Simulation summary

tetragonal SrTiO3 (space group I4/mcm), Y on Ti's site, charge -1, atom: Sr with 12 O at 2.60 to 2.99 Å, 3.4 Å from the defect | HSE06 ΔSCF on r2SCAN geometries (remark: such values missed their lab check, which had only other elements) | E_B(Sr 3d) − E_B(Sr 3d, perfect crystal): 0.13 eV